{"formula": "Tl2Mn3Br8 (thallium manganese bromide)", "sg": "C2/m", "xc": "r²SCAN+U+rVV10", "hole mass (at 20° from [10−1]) [m_e]": 1.8, "hole mass (at 25° from [101]) [m_e]": 3.3, "hole mass (along b) [m_e]": 4.5}
{"formula": "RbBa2BiO5 (rubidium barium bismuth oxide)", "sg": "Immm", "xc": "r2SCAN", "hole mass (along b) [m_e]": 2.9, "hole mass (along c) [m_e]": 3.7, "hole mass (along a) [m_e]": 5.9}
{"formula": "Tl3PrSm2Se6 (thallium praseodymium samarium selenide)", "sg": "C2/m", "xc": "r²SCAN+rVV10", "hole mass (normal to the ab plane) [m_e]": 0.18, "hole mass (along a) [m_e]": 0.39, "hole mass (along b) [m_e]": 0.39}
{"formula": "MnF4", "sg": "I41/a", "xc": "r²SCAN+U", "hole mass (in the ab plane) [m_e]": 21, "hole mass (along c) [m_e]": 30}
{"formula": "CsLiTiO3 (cesium lithium titanium oxide)", "sg": "Cmcm", "xc": "r2SCAN", "hole mass (along c) [m_e]": 1.3, "hole mass (along b) [m_e]": 8.0, "hole mass (along a) [m_e]": 8.7}
{"formula": "CsFeBP2O8(OH)", "sg": "P21/c", "xc": "r²SCAN+U", "hole mass (at 7° from [101]) [m_e]": 5.6, "hole mass (along b) [m_e]": 11, "hole mass (at 9° from [10−1]) [m_e]": 34}
{"formula": "Zn2Co3O8 (zinc cobalt oxide)", "sg": "P63mc", "xc": "r²SCAN+U", "hole mass (in the ab plane) [m_e]": 8.2, "hole mass (along c) [m_e]": 15}
{"formula": "C10H8N2S2", "sg": "P21/c", "xc": "r²SCAN+rVV10", "hole mass (at 12° from a) [m_e]": 1.0, "hole mass (along b) [m_e]": 2.4, "hole mass (at 12° from the normal to the ab plane) [m_e]": 2.6}
{"formula": "CuAlGeS4", "sg": "I-4", "xc": "r2SCAN", "hole mass (in the ab plane) [m_e]": 1.7, "hole mass (along c) [m_e]": 2.9}
{"formula": "Ba(OCN)I", "sg": "Pnma", "xc": "r2SCAN", "hole mass (along b) [m_e]": 1.6, "hole mass (along c) [m_e]": 5.4, "hole mass (along a) [m_e]": 8.7}
{"formula": "NaZnGaF6 (sodium zinc gallium fluoride)", "sg": "P-31c", "xc": "r2SCAN", "hole mass (in the ab plane) [m_e]": 17}
{"formula": "C5H7BrO2", "sg": "P212121", "xc": "r²SCAN+rVV10", "hole mass (along a) [m_e]": 3.3, "hole mass (along b) [m_e]": 3.5}
{"formula": "RbAu2SbSe4", "sg": "I222", "xc": "r²SCAN+rVV10", "hole mass (along b) [m_e]": 0.37, "hole mass (along c) [m_e]": 0.61, "hole mass (along a) [m_e]": 2.0}
{"formula": "Li6SeBr2Cl2", "sg": "C2/m", "xc": "r2SCAN", "hole mass (along a) [m_e]": 2.2, "hole mass (along b) [m_e]": 5.7}
{"formula": "Dy3O4Br", "sg": "Cmcm", "xc": "r2SCAN", "hole mass (along a) [m_e]": 1.5, "hole mass (along b) [m_e]": 2.2, "hole mass (along c) [m_e]": 8.3}
{"formula": "Cs2ReBr4Cl2", "sg": "C2/m", "xc": "r²SCAN+rVV10", "hole mass (along a) [m_e]": 2.6, "hole mass (along b) [m_e]": 7.4, "hole mass (along c) [m_e]": 8.2}
{"formula": "KLaSiS4", "sg": "P21", "xc": "r²SCAN+rVV10", "hole mass (along b) [m_e]": 0.31, "hole mass (along a) [m_e]": 13}
{"formula": "BaAuScSe3 (barium gold scandium selenide)", "sg": "Cmcm", "xc": "r²SCAN+rVV10", "hole mass (along a) [m_e]": 0.31, "hole mass (along c) [m_e]": 0.92, "hole mass (along b) [m_e]": 2.7}
{"formula": "Cs3CdH5 (cesium cadmium hydride)", "sg": "I4/mcm", "xc": "r2SCAN", "hole mass (in the ab plane) [m_e]": 0.97, "hole mass (along c) [m_e]": 0.85}
{"formula": "K2TeCl4", "sg": "I4/mmm", "xc": "r²SCAN+rVV10", "hole mass (in the ab plane) [m_e]": 3.6, "hole mass (along c) [m_e]": 2.2}
{"formula": "MnTiV4O12 (manganese titanium vanadium oxide)", "sg": "C2", "xc": "r²SCAN+U", "hole mass (at 13° from the normal to the bc plane) [m_e]": 22, "hole mass (at 13° from c) [m_e]": 48}
{"formula": "CsRb2Mg2Cl7 (cesium rubidium magnesium chloride)", "sg": "I4/mmm", "xc": "r²SCAN+rVV10", "hole mass (in the ab plane) [m_e]": 4.1, "hole mass (along c) [m_e]": 7.7}
{"formula": "Ba3Cu2Fe2O5Se2", "sg": "I4/mmm", "xc": "r2SCAN", "hole mass (in the ab plane) [m_e]": 0.69}
{"formula": "Zn2TeSe", "sg": "Cm", "xc": "r²SCAN+rVV10", "hole mass (along b) [m_e]": 0.17, "hole mass (at 24° from the normal to the ab plane) [m_e]": 0.69, "hole mass (at 24° from a) [m_e]": 4.2}